When trigonal InAl3N3As (space group P3m1, No. 156) is calculated with PBEsol, the average DOS within approximately ±0.2 eV of the Fermi level is 0.136 states/eV per atom.

We ran PBEsol on orthorhombic tungsten diphosphide (biaxial ε∥ = -2%, (100) plane) and found that its average DOS within approximately ±0.2 eV of the Fermi level is 0.192 states/eV per atom, its strain energy Es is 16.50 meV per atom and its mean biaxial stress (tension positive) is -9.297 GPa.